First-principles data

1. SrCa2Zr3N6 (C2/m): vdW-DF2 heat of formation -1.62 eV atom⁻¹
2. Be1 Cd2 Hg2 S5 (Imm2): DFT-PBEsol heat of formation -0.50 eV atom⁻¹
3. As1 Cd1 Ga1 Se1 (R3m): AM05 (remark: doubtful: it includes the strain energy of another functional's geometry) heat of formation -0.42 eV atom⁻¹
4. As4 Ca3 Cu2 Sn2 (P-3m1): DFT-PBEsol heat of formation -0.69 eV atom⁻¹
5. ordered ZnSe0.5Te0.5 (P4/mmm): MS2 heat of formation -0.23 eV atom⁻¹
6. chromous sulfide (P6_3/mmc): hybrid DFT (HSE06) (remark: not the ground state) heat of formation -0.85 eV atom⁻¹; vs experiment: CrS (phase not stated): formation enthalpy -155.7 kJ/mol (298 K)
7. In3GaB2P6 (P3m1): DFT-PBEsol heat of formation 0.03 eV atom⁻¹
8. C4 Si1 Ta2 V1 (P3m1): DFT (LDA) (remark: doubtful: it includes the strain energy of another functional's geometry) heat of formation 0.11 eV atom⁻¹
9. BeCdGe2As4 (I-4): DFT-PBEsol heat of formation -0.07 eV atom⁻¹
10. Au3 Cd2 (I4/mmm): DFT (r2SCAN) heat of formation -0.17 eV atom⁻¹
11. antimony chloride oxide (P4/nmm): rev-vdW-DF2 heat of formation -1.35 eV atom⁻¹; vs experiment: SbOCl (monoclinic, P21/c): formation enthalpy -380 kJ/mol (298 K)
12. Co2 Fe2 Ni1 Pt1 (P4/mmm): RPA@PBEsol (remark: doubtful: it includes the strain energy of another functional's geometry) heat of formation -0.09 eV atom⁻¹
13. Ti2CAs (R3m): mBEEF heat of formation -0.92 eV atom⁻¹
14. Cu2ZrP2 (P-3m1): PET-OMat-S (machine-learned potential) heat of formation -0.67 eV atom⁻¹
15. Al4 In2 N3 P3 (Cm): PET-MAD-S 1.6 (machine-learned potential) heat of formation -0.68 eV atom⁻¹
16. cobalt phosphoselenide (P2_13): PET-OMat-S+D3(BJ) (machine-learned potential) heat of formation -0.55 eV atom⁻¹